Calculated properties

compound & symmetry & expt. & functional & remark & result \\
\hline
orthorhombic SrTiO3 (strontium titanium trioxide) & Amm2, orthorhombic & SrTiO3 (Pm-3m): density 5.13 g/cm³ (synthetic) & GGA-PBE & - & lattice constant a 3.930 Å; lattice constant b 5.592 Å; lattice constant c 5.612 Å; density 4.941 g/cm³; mean distance to the nearest neighbour 2.062 Å; shortest distance from Sr to its first shell of neighbours 2.683 Å \\
ZrCl3 & P63/mcm & - & r2SCAN+rVV10 & doubtful: the average over energy may be far from the value at the Fermi level itself, and can even change the other way & density of states within about 0.2 eV of the Fermi level 0.290 states/eV per atom \\